Compound	System	Functional	Wiberg bond order from Ti to the ligand's carboxyl O	Wiberg bond order from Ti to the ligand's ring N	Wiberg bond order from Ti to oxo	Lowest Wiberg bond order from Ti to water	Highest Wiberg bond order from Ti to water
[TiO(C7H3NO4)(H2O)3] dissolved in water	pentagonal bipyramidal, singlet, ligand bound by 2 carboxyl O and 1 ring N; ligand, in any protonation state: dipicolinate	ωB97M-V/SMD//B3LYP-D4 with no outer waters	0.42	0.39	1.98	0.17	0.29